A Bi-on-S substitution (BiS) in chalcopyrite silver thioaluminate [I4̄2d] (1 in 16) was studied in SCAN+rVV10, where its net spin magnetisation per cell equals 0.998 μB and its largest on-site spin moment equals 0.259 μB.